First-principles data

compound  space group  system  method  remark  result
aqueous cleavage of the Si-H bond of Si-H at a corner of a ten-atom cage cut from silicon and capped with H, as on a (111) face (a cluster model of silicon) by acid hydrolysis with H3O⁺  -  reactants plus 3 explicit H2O, etchant conc. 1 M, direct non-adduct route  LC-ωPBE-D3(BJ)/SMD//B3LYP-D4  this method missed its lab check; probably too high, as the hydronium must stay beside the bond  Gibbs energy of the reactant complex relative to the separated reactants (25 °C) 29.5 kJ/mol; Gibbs energy of the transition state relative to the separated reactants (Si-O forms, Si-H breaks and 2 H transfers, 25 °C) 192.1 kJ/mol; Gibbs energy of the product complex relative to the separated reactants (25 °C) 0.5 kJ/mol
a-In$_2$O$_3$  -  O atom (bonded to 3 In; 3.36 Å from the defect) at an O vacancy holding two H (charge +2; as one H on metal and a hydroxyl; the missing O was bonded to 3 In; nearest metals In at 2.2 Å, In at 2.3 Å, In at 2.4 Å, In at 3.2 Å and In at 3.2 Å)  DFT (r2SCAN)  such values missed their lab check; a learned potential made the glass  quadrupole coupling C_Q of ¹⁷O 4.43 MHz; field-gradient asymmetry η 0.35
first transition state in the aqueous cleavage of the Si-O bond of Si(CH3)(OH)2-OSi(OH)3 (a cluster model of a low-k organosilicate) by HF with HCl  -  3 further explicit waters, etchant at 1 mol/L, its parts already together, associative path; at this point: Si-F forms and 2 H transfers  B3LYP-D4/C-PCM  -  Si-O distance (bond to the leaving group) 1.632 Å; magnitude of the imaginary frequency 239 cm-1; Si-F distance (forming bond) 2.195 Å; angle between the forming bond and the bond to the leaving group 85 degrees
surface-fluorinated rutile-type SnO$_2$(110) with an areal F density of 9.3 nm⁻²  -  reaction Sn* + 4 F* + 4 SiH4(g) → Sn vacancy + SnH4(g) + 4 SiH3F(g) at a top Sn atom (originally bonded to 5 O and 1 F), 1.29 nm² surface cell  r²SCAN+rVV10  this method missed its lab check on which materials etch; sensitive to the slab's thickness; the last uptake includes an O atom's return to its site  overall reaction energy per atom removed 2.88 eV
rutile GeO$_2$  -  iridium incorporated on the germanium sublattice, charge 0, spin 1/2, about D2h symmetry, nucleus: O with 2 Ge at 1.86 to 1.89 Å and 1 Ir at 1.97 Å, 1.97 Å from the atom with the most spin, mean of 4 alike  r²SCAN on HSE06 geometries  in a test radical the isotropic part was over 25% off the all-electron value  isotropic ¹⁷O hyperfine coupling a -5.22 MHz; axial ¹⁷O hyperfine coupling b (A∥ = a + 2b) -6.67 MHz
CH$_3$* dissociating into CH$_2$* and H* on Co/Si-terminated CoSi (100) precovered with 6.8 CH$_3$ per square nanometre  -  surface cell area 1.17 nm²  r²SCAN+rVV10//rev-vdW-DF2  the same calculation in rev-vdW-DF2 missed its lab check on clean surfaces' barriers; the slab's lower magnetic state isn't used  energy of the transition state less that on the clean surface, both relative to the gas 0.81 eV
γ-InSe (R3m) with 6.25 % of the Se atoms substituted by Cl, i.e. 1.1×10²¹ Cl per cm³  -  bulk layered crystal, neutral periodic doping, site neighboring 3 In on the upper (+z) half of its layer, lattice not relaxed after doping (undoped r2SCAN+rVV10), without SOC  HSE06 on r²SCAN+rVV10 geometries  not checked against measurements; unreliable, as the coarse k-mesh may polarize the carriers falsely  spin splitting of the valence band edge (minority minus majority) 0.024 eV
α-quartz SiO2(0001) with 9.7 geminal silanols per nm²  -  reaction O-H* + InMe3 → O-InMe2* + CH4 (first ligand exchange), 1.44 nm² cell  r²SCAN+rVV10  -  H-C distance at the transition state (a bond that the reaction forms) 1.57 Å; In-O distance at the transition state (a bond that the reaction forms) 2.54 Å; O-H distance at the transition state (a bond that the reaction breaks) 1.10 Å; In-C distance at the transition state (a bond that the reaction breaks) 2.37 Å; lower bound on the transition state's imaginary frequency 386 cm-1
first transition state in the aqueous cleavage of the Si-N bond of Si(NH2)2(OH)-NH2 (a cluster model of silicon nitride) by HO2⁻ (keeping its O-O bond)  -  3 further explicit waters, etchant at 1 mol/L, associative path; at this point: Si-O forms  ωB97M-V/SMD//B3LYP-D4  -  Si-N Wiberg bond order (bond to the leaving group) 0.75; intrinsic atomic orbital charge on the central Si 1.76 e; intrinsic atomic orbital charge on the leaving N -1.02 e; Si-O Wiberg bond order (forming bond) 0.18
gaseous SO2Cl2  -  name: sulfuryl chloride  binary-encounter-Bethe (BEB) theory on G0W0 levels//ωB97X-D3(BJ)  not checked against measurements  electron energy at the peak of the ionization cross section 84 eV
ferroelectric o-phase (Pca21) Hf$_{0.5}$Zr$_{0.5}$O$_2$ (001) layer between two grounded O-terminated RuO$_2$ (100) contacts  -  8 cation planes thick, ordered alloy, rutile RuO2 strained to fit the film, abrupt single-domain model, polarization counted from cubic fluorite, with 1/2 H added for each outermost cation at its top interface, at the top electrode  PBEsol on r²SCAN+rVV10 geometries  the same calculation in r2SCAN+rVV10 missed its lab check; an electrode reconstructed; sensitive to spin; includes any change in the interface's bonding  change in the electron barrier on polarization switching (pointing away from the electrode minus toward it) 0.75 eV
a Si vacancy near the interface of SiO2 on Si0.75Ge0.25(001) strained to Si  -  2.2 Å into the Si0.75Ge0.25 from interface 1, at a site bonded to 1 Ge + 3 Si  HISS  one site in one model; one charge is only metastable; includes a wider rearrangement of the stack; the carrier is trapped on other atoms nearby; its rebonding leaves an atom further out short of a bond; not converged with the cell's size; the same calculation in HSE06 missed its lab check  transition level above valence band of Si0.75Ge0.25 (-1/-2) 1.23 eV
EtOH adsorbed on bare 4H-SiC(11-20)  -  coverage 0.93 per nm², reacted: split into C2H5O (on Si) and H (on C), 1 O-H bond opened  HSE06-D3//r²SCAN+rVV10  the same calculation in r2SCAN+rVV10 missed its lab check; other products may be lower  reactive adsorption energy from the gas (negative if exothermic) -3.48 eV
bare TiO$_2$ anatase (101) surface  -  N atom (bonded to 2 C and Si) of intact adsorbed SiH3(NiPr2), surface coverage 0.86 nm⁻²  HSE06 ΔSCF on r²SCAN+rVV10 geometries  its lab check passed, but had no case like this  core-level N 1s binding energy (from the vacuum level of the adsorbate-free surface, calibrated to one measured line) 403.55 eV
wurtzite AlN  P63mc  Sc on Al's site next to Y on Al's site, in its lowest form at each charge  DD-r²SCAN  the pair may not be bound; not checked against measurements  transition level above valence band (+1/0) 0.61 eV; pressure coefficient of the transition level's height above the valence band (+1/0) 1 meV/GPa; pressure coefficient of the transition level's depth below the conduction band (+1/0) 43 meV/GPa
cubic Y2O3  Ia-3  N on O's site next to a vacancy of O, charge 0, spin 1/2, about C1 symmetry, nucleus: Y with 5 O at 2.22 to 2.30 Å, with the most spin  hybrid DFT (HSE06)  hardly checked against measurements for such a metal; the orbital term is left out, and may be large; the isotropic part lacks core polarization  isotropic ⁸⁹Y hyperfine coupling a -71.6 MHz; axial ⁸⁹Y hyperfine coupling b (A∥ = a + 2b) -6.57 MHz
wurtzite BeO  P6$_3$mc  sodium incorporated on the beryllium sublattice  DFT (r2SCAN)  -  Bader charge of the Na atom (defect charge -1) 0.83 e
diffusion of the pair of substitutional Cu and a vacancy on Ta sites along the (10-12) twin boundary in WC-type TaN  -  -  DFT (PBEsol)  not checked against measurements; the defect probably lies lower away from the boundary; not relaxed in its magnetic state  segregation energy from the same defect in bulk TaN (negative if bound) -1.08 eV
interstitial O near the a-ZrO$_2$/a-SiO$_2$ interface  -  distance to interface 1 = 0.6 Å, in a-ZrO$_2$, CN(O) = 2 at q = +2, CN(Si) = 2 and CN(Zr) = 1 at q = -2  TASK  one site in one model; a metastable level in HSE06; includes a wider rearrangement of the stack; the defect moves or rebonds away from this site; not converged with the cell's size; an unsure charge correction; its depth differs with its charge; the same calculation in HSE06 missed its lab check  transition level above valence band of amorphous ZrO2 (-1/-2) 0.20 eV
adsorbate-free RuO$_2$(110)  -  ordered monolayer of the phosphonic acid C4H11O3P (R-PO(OH)2 → RPO3H* + H*, R = butyl, H* on a surface anion), 3.4 × 10¹⁴ molecules/cm², 2 per cell  BEEF-vdW on rev-vdW-DF2 geometries  not checked against measurements; r2SCAN+rVV10's magnetism here may be an artefact  work function of the uncoated surface 5.79 eV
clean β-Si$_3$N$_4$(0001) surface  -  surface Si atom (bonded to 3 N, and to Cl of the adsorbate; 0.3 Å below the adsorbate-free surface's top heavy atom; Si-N 1.70 to 1.76 Å, Si-adsorbate Cl 2.08 Å) beside intact adsorbed TaCl5, surface coverage 0.67 nm⁻²  PBEsol ΔSCF on r²SCAN+rVV10 geometries  its lab check passed, but had no case like this; the surface is metastable, as it has a lower form; partly dissociated, with a bond stretched by over 18%  core-level Si 2p3/2 binding energy (from the vacuum level of the adsorbate-free surface, calibrated to one measured line) 107.90 eV; core-level Si 2p3/2 binding-energy shift (relative to the substrate's own line) 1.17 eV
monoclinic Ga$_2$O$_3$  -  tungsten incorporated on the gallium sublattice, charge +1, spin 1, on the Ga site with 6 O at a mean 2.00 Å, about C1 symmetry, nucleus: W with 6 O at 1.95 to 2.11 Å, part of the defect and with the most spin  PBEsol on HSE06 geometries  transition-metal guests' couplings missed their lab check; the orbital term is left out, and may be large; the isotropic part lacks core polarization  axial ¹⁸³W hyperfine coupling b (A∥ = a + 2b) 16.3 MHz
indium zinc oxide (amorphous, 1 In per 5 Zn)  -  In atom (with a share of the trapped electrons; neighbours O at 2.14, 2.20, 2.33, 2.37 and 2.43 Å; nearest metal Zn at 2.90 Å; 1.94 Å from the defect) at an O vacancy (charge 0; the missing O was bonded to 2 In and 2 Zn; nearest metals Zn at 1.7 Å, In at 1.9 Å, In at 2.3 Å, Zn at 2.3 Å and Zn at 2.9 Å)  DFT (r2SCAN)  such values missed their lab check, which had only other elements; a learned potential made the glass; it may ionize in a larger cell  quadrupole coupling C_Q of ¹¹⁵In 121 MHz; field-gradient asymmetry η 0.35
free-standing Hf$_{0.5}$Zr$_{0.5}$O$_2$ slab (parent phase: polar orthorhombic Pca21, orientation: (101), cation layers: 4)  -  polar axis [001], Hf planes alternating with Zr planes, 1×2 cell, 1 × (O²⁻ adsorbed on the + face, O²⁻ removed from the − face) per 74 Å² cell  one-shot HSE06 on r²SCAN+rVV10 orbitals and geometries  not checked against measurements; the bare film is only metastable; it may have no barrier to the lower form; only metastable  energy change from the bare film (per pair of charges put on the faces, negative if favorable) -0.438 eV; change in ionisation energy from the bare film (from the bulk band edge, mean of both faces) 0.54 eV
SiH$_3$ on (CH$_3$)$_3$CN-precovered (2.4 nm⁻²) Si-terminated tetragonal MoSi$_2$(112)  -  surface cell area 1.65 nm²  rev-vdW-DF2  this method missed its lab check on clean surfaces; the clean surface's cell may differ in width  change in adsorption energy from the clean surface (positive if weaker) 0.33 eV
amorphous Y2Si2O7  -  reaction Y-O + NH3 → Y-NH2 + H-O of one molecule with one Y-O bond, at one 2.26 Å bond picked for a low transition state and for a low product, with the attacked Y bonded to 8 O, and the leaving O to 1 Si and 2 Y at angles of 98° and 141° to the bond, with the molecule beside it, before it reacts  r²SCAN+rVV10  a learned potential made the glass; other bonds change too  Bader charge of the attacked Y 2.31 e; Bader charge of the leaving O -1.56 e; Bader charge of the molecule's N -1.34 e; Bader charge of the transferred H 0.45 e
α-Al$_2$O$_3$  R$\bar{3}$c  oxygen divacancy, M$_{tot}$ = 0 μ_B at q = +2, M$_{tot}$ = 1 μ_B at q = +1  r²SCAN + one-dimensional multiphonon theory with HSE06 coupling  other routes probably dominate; such values missed their lab check badly, and real capture can be far faster  direct multiphonon capture cross-section at 300 K (hole capture at charge +1) 4.7e-24 cm²
O dangling bond (backed by one Hf) near the interface of amorphous HfO$_2$ on monolayer WSe$_2$  -  1.2 Å into the amorphous HfO2 from interface 1, total charge 0, reaction: O-H → bare O + H on a nearby anion  RPBE + transition-state theory with a kT/h prefactor  one path at one site in one model; not checked against measurements  log10 of the zero-point-corrected forward rate per second (at 125 °C) -7.2; log10 of the zero-point-corrected forward rate per second (at 400 °C) 1.2; log10 of the zero-point-corrected reverse rate per second (at 125 °C) 7.7; log10 of the zero-point-corrected reverse rate per second (at 400 °C) 10.1
lone zinc atom on a free-standing one-layer 1H-MoTe$_2$ membrane with one vacant Te column (two Te atoms missing)  -  -  RPBE on r²SCAN+rVV10 geometries  not checked against measurements; the path didn't fully converge; may not be converged; assumes that the spin changes freely; leaving the opening costs more; at its deepest site the atom has taken the place of one Mo, which it pushed off  barrier to pass through the sheet from its deepest site 0.67 eV
a 6-atom Re cluster on bare GaAs(110)  -  lowest flat-lying form  r²SCAN+rVV10  the flat form isn't level  shortest Re-Re distance within the cluster 2.34 Å; shortest distance to a surface As atom 2.46 Å; net Bader charge on the cluster 0.55 e; net Hirshfeld spin moment on the cluster 1.5 μB; adhesion energy against the free cluster frozen in this shape (positive if bound) 9.85 eV
cubic Al$_3$Sc  Pm$\bar{3}$m  silver atoms randomly occupying aluminum lattice sites, 12.0 defects per 100 lattice sites, i.e. 16% of the Al sublattice  r²SCAN on PBEsol geometries  -  density of states at the Fermi level 0.33 states/(eV atom)
free-standing HfO$_2$ slab (parent phase: polar orthorhombic Pca21, orientation: (010), cation layers: 6)  -  polar axis c, 2×1 cell, bare, 1 Ti for Hf per 53 Å² cell, dopants in the middle layers  one-shot HSE06 on r²SCAN+rVV10 orbitals and geometries  not checked against measurements  solution energy (taking up rutile TiO2 and giving off monoclinic HfO2) 0.091 eV per Ti